a-Ru₃₀W₄₅C₂₅, melt-quench model by PBEsol (remark: a learned potential made the glass) -> density 15.1 g/cm³